crystal & system & functional & remark & result \\
\hline
reaction (CH$_{3}$)$_{3}$CNH$_{2}$* + O* → (CH$_{3}$)$_{3}$CNH* + OH* on the Mo(110) surface & - & r2SCAN+rVV10//rev-vdW-DF2 & not checked against measurements & reaction energy (each species adsorbed separately) 0.20 eV \\
the reaction COH* → OH* + C* on Ir(111) & - & RPBE//rev-vdW-DF2 & not checked against measurements & reaction energy (each species adsorbed separately) 1.01 eV \\
clean (110) facet of W & reaction Hf(NEtMe)4 → C12H31HfN4* + H* (by C-H scission; Hf(NEtMe)4 = tetrakis(ethylmethylamido)hafnium) at a full inhibitor layer of butanethiol (bound by BuSH → C4H9* + S* + ½ H2; 2.7 per nm²), 1.48 nm² supercell & r2SCAN+rVV10 & not checked against measurements; a product has no bond to the surface, and might desorb; the inhibitors move aside, over an unknown barrier & reaction energy (from the separated reactants to the adsorbed products) -0.26 eV \\
amorphous SiO$_{2}$ surface with an OH density of 4.1 nm⁻² & reaction O-H* + AlMe2(OiPr) → O-AlMe2* + iPrOH (AlMe2(OiPr) = isopropoxodimethylaluminium) at a full inhibitor layer of (dimethylamino)trimethylsilane (bound by SiMe3(NMe2) + H* → SiC3H9* + C2H7N; 2.8 per nm²), less one molecule per cell,, 1.45 nm² supercell & r2SCAN+rVV10 & not checked against measurements; one patch of a glass that a learned potential made; the slab has a lower form & reaction energy (from the separated reactants to the adsorbed products) -1.53 eV; reaction energy (from the separated reactants to the separated products) -0.88 eV \\
*NH$_{2}$N → *NH$_{2}$ + *N over Rh(111) & - & RPBE//rev-vdW-DF2 & not checked against measurements & reaction energy (each species adsorbed separately) -0.89 eV \\
otherwise adsorbate-free Si(001)-(2×1) & reaction I* + H* → HI(g) (recombinative desorption) at neighbouring atoms of two dimers in one row (Ge-I and Ge-H), 2.36 nm² surface cell & r2SCAN+rVV10 & not checked against measurements; a state with two lone dangling bonds may have a lower, spin-polarized form & reaction energy (to the separated products) 2.18 eV \\
amorphous HfO$_{2}$ surface with an OH density of 6.7 nm⁻² & reaction Hf(NMe2)4 → HfC8H24N4(H)* (in which the surface's O-H bond parts, with what it took from the surface in brackets; Hf(NMe2)4 = tetrakis(dimethylamido)hafnium) at a full inhibitor layer of 3-hexyne (bound by hexyne + H* → C6H11*; 2.5 per nm²), 1.19 nm² supercell & optB88-vdW//r2SCAN+rVV10 & not checked against measurements; a product has no bond to the surface, and might desorb; one patch of a glass that a learned potential made & reaction energy (from the separated reactants to the adsorbed products) -0.67 eV \\
reaction Ru(EtCp)* → Ru(cyclo[C(CHCH3)CHCHCHCH])* + H* on Ru(10-11) & - & r2SCAN+rVV10//rev-vdW-DF2 & this method puts whole depositions too far uphill & reaction energy (each species adsorbed separately) -0.59 eV \\
mono-H-terminated Si(111), one H per top-layer Si & etch step (*Si)SiF3 → *SiF + SiF2(g) (SiF2 leaving), 1.15 nm² surface cell & RPBE//r2SCAN+rVV10 & not checked against measurements & reaction energy (to the adsorbed products, before desorption) 1.70 eV \\
a-Si$_{3}$N$_{4}$ slab terminated by NH$_{2}$ (4.3 nm⁻²) and NH (4.3 nm⁻²) & reaction NH2* + BuNH2 → C4H10N* + NH3 (BuNH2 = butylamine), 1.16 nm² supercell & rev-vdW-DF2//r2SCAN+rVV10 & not checked against measurements; its edge-sharing tetrahedra may be unusually reactive; one patch of a glass that a learned potential made; the slab has a lower form & reaction energy (from the separated reactants to the adsorbed products) -0.66 eV; reaction energy (from the separated reactants to the separated products) -0.21 eV; desorption energy of the gaseous product 0.45 eV \\
the reaction CHCHCHC(C)C* → CHCHCH* + CCC* on Ni/Si-terminated NiSi(111) & - & optB88-vdW//rev-vdW-DF2 & not checked against measurements & reaction energy (each species adsorbed separately) -0.57 eV \\
reaction acac* → CH3C(O)CHC(CH2)O* + H* on Si-terminated IrSi(011) (axes b < a < c) & acac: acetylacetonate & optB88-vdW//rev-vdW-DF2 & not checked against measurements & reaction energy (each species adsorbed separately) -0.17 eV \\
CH$_{3}$CH_ads → CH$_{3}$C_ads + H_ads on silicon-terminated CoSi$_{2}$(111) & - & optB88-vdW//rev-vdW-DF2 & not checked against measurements & reaction energy (each species adsorbed separately) 0.71 eV \\
amorphous MoO3 with 4.1 OH per nm² (a model of molybdenum's native oxide) & reaction [C4H9O3P]H* + MoO2Cl2 → [C4H9O3P]MoO2Cl* + HCl at a full inhibitor layer of butylphosphonic acid (bound by BuPO3H2 + OH* → PC4H10O3* + H2O; 3.4 per nm²), 1.46 nm² cell & rev-vdW-DF2//r2SCAN+rVV10 & not checked against measurements; a chelated product may be lower; one patch of a glass that a learned potential made & reaction energy (from the separated reactants to the adsorbed products) -0.30 eV; reaction energy (from the separated reactants to the separated products) -0.06 eV \\
clean (111) facet of Cu & reaction [C5H7O2]* + Zr(NMe2)4 → NMe2* + [C5H7O2]Zr(NMe2)3* (Zr(NMe2)4 = tetrakis(dimethylamido)zirconium) at a full inhibitor layer of acetylacetone (enol) (bound by Hacac → C5H7O2* + ½ H2; 2.7 per nm²), 1.48 nm² supercell & rev-vdW-DF2//r2SCAN+rVV10 & not checked against measurements; a product has no bond to the surface, and might desorb & reaction energy (from the separated reactants to the adsorbed products) -1.59 eV \\
elementary step CHCHCH* + * → C$_{2}$H$_{2}$* + CH* on tetragonal MoSi$_{2}$(112) with Si termination & - & optB88-vdW//rev-vdW-DF2 & not checked against measurements; the surface itself rearranges & reaction energy (each species adsorbed separately) -0.18 eV \\